| Formula | Symmetry | Method | net magnetic moment μ [Bohr magnetons per atom] |
|---|---|---|---|
| rubidium vanadium manganese fluoride (Rb2VMnF6) | Fm-3m | r2SCAN | 0.20 |
| intermetallic MnIr8 | I4/mmm | HSEsol | 0.09 |